r²SCAN+D3(BJ) gives W on the Mo site in Mo1 O4 Sn1 (I41md) (on 1 of 4 sublattice sites) (remark: not the ground state) a degree of spin polarisation around EF of 94.71 %, a total spin moment ms of the cell of 8 Bohr magnetons and a largest single-site spin moment (m_max) of 1.620 Bohr magnetons. GGA-PBEsol gives the (001) surface of Ir2Co5 (C2/m) (11.2 Å film) a degree of spin polarisation around EF of -10.29 % and a largest single-site spin moment (m_max) of 1.682 Bohr magnetons. r2SCAN meta-GGA gives a (110)-oriented Al3 Mn2 Ni1 surface (P4/mmm) (t_film = 5.9 Å) (remark: doubtful) a degree of spin polarisation around EF of -30.28 %. r2SCAN meta-GGA predicts that the (10-10) surface of Hf2Co3Al (P63/mmc) (8.7 Å film) (remark: doubtful) has a degree of spin polarisation around EF of -16.01 % and a largest single-site spin moment (m_max) of 1.695 Bohr magnetons. EV93 gives copper(I) hexafluoroantimonate (R-3) (remark: doubtful) a degree of spin polarisation around EF of -14.34 %. r2SCAN meta-GGA gives a (100)-oriented Fe1 Rh2 Sn1 surface (I4/mmm) (t_film = 8.2 Å) (remark: doubtful) a degree of spin polarisation around EF of -42.60 %. GGA-PBEsol predicts that RhNiPt3 (Cm) has a degree of spin polarisation around EF of -10.29 %, a largest single-site spin moment (m_max) of 0.496 Bohr magnetons and a mixing enthalpy with respect to I4/m RhNi4 and I4/m RhPt4 of -28.44 meV per atom. r²SCAN-L predicts that Mn substituting for Si in Pt2Si (I4/mmm) (1 in 8) has a degree of spin polarisation around EF of -0.20 %, a total spin moment ms of the cell of 4.655 Bohr magnetons and a largest single-site spin moment (m_max) of 3.858 Bohr magnetons. r2SCAN meta-GGA gives Nb substituting for Sc in Sc2Mn2CSi2 (I4/mmm) (1 in 10) a degree of spin polarisation around EF of 2.53 %. GGA-PBEsol gives Er on the Th site in Mg2 Th1 (Fd-3m) (on 1 of 8 sublattice sites) a degree of spin polarisation around EF of -16.72 %, a total spin moment ms of the cell of 2.419 Bohr magnetons and a largest single-site spin moment (m_max) of 2.463 Bohr magnetons. r2SCAN meta-GGA gives W on the vanadium site in C2 Ti3 V1 (P63/mmc) (on 1 of 8 sublattice sites) (remark: doubtful) a degree of spin polarisation around EF of 10.24 %, a total spin moment ms of the cell of 9.693 Bohr magnetons and a largest single-site spin moment (m_max) of 2.692 Bohr magnetons. r2SCAN meta-GGA predicts that the (110) surface of Fe2CoPd3 (P4/mmm) (5.6 Å film) (remark: doubtful) has a degree of spin polarisation around EF of -72.61 %.